DFT results

With revPBE, we obtain for the (100) surface of SrSnP (P4/nmm) (8.6 Å film) (remark: doubtful: it includes the strain energy of another functional's geometry) a γ_surf of 0.7 J m-2.

Calculations on an isolated sheet of 1T-PtSSe (3-layer slab) with PBE+D3(BJ) yield a cleavage energy Ecl of 0.7 J m-2.

Calculations on SrMgInAg (I4/mmm) with r²SCAN (remark: doubtful: it includes the strain energy of another functional's geometry) yield a formation energy referenced to the P4/mmm phases of SrMg2Ag and SrIn2Ag of -33.59 meV atom⁻¹.

With SevenNet-l3i5 (machine-learned potential), we obtain for the (100) surface of LiCu2P2 (I4/mmm) (3.9 Å film) a γ_surf of 0.6 J m-2.

With GGA-PBE, we obtain for zinc-blende AlP a ΔEf of -0.6 eV atom⁻¹. In experiments on it, the formation enthalpy is -39.8 kcal/mol (298 K).

Calculations on an isolated sheet of BP (P63/mmc) (2-layer slab) with r²SCAN yield an electron affinity of 4.7 eV.

With PET-OMat-S (machine-learned potential), we obtain for a (110) slab of chalcopyrite CuAlTe2 (4.2 Å slab) a γ_surf of 0.3 J m-2.

With GGA-PBE, we obtain for a (110) slab of Cs2LiCl3 (Cmcm) (4.2 Å slab) an electron affinity of 1.4 eV.

With PBE+D3(BJ), we obtain for an isolated sheet of Bi4Sb2Te9 (C2/m) (1L) a ⟨dNN⟩ of 3.050 Å, an out-of-plane distance between the outermost atoms of 7.630 Å, an a-axis lattice constant of 4.308 Å and a unit cell dimension b of 22.44 Å.

Calculations on the Te_As defect in cubic BAs (x_Te = 3.7%) with DFT-LDA yield a calculated largest eigenvalue gap in the neighborhood of the Fermi level of 1.153 eV and a calculated highest occupied to lowest unoccupied eigenvalue gap of 0.000 eV. As measured, undoped BAs (zincblende, F-43m) has a band gap of 1.82 eV.

Calculations on ordered Cd0.75Hg0.25Se0.5S0.5 (Pm) with PBE+D3 yield a direction-averaged hole mass mh (harmonic mean) of 0.131 m0.

With GGA-PBEsol, we obtain for RuRhCoAl3 (Amm2) an a-axis lattice constant of 2.950 Å, a unit cell dimension b of 4.130 Å and a length of lattice vector c of 12.37 Å.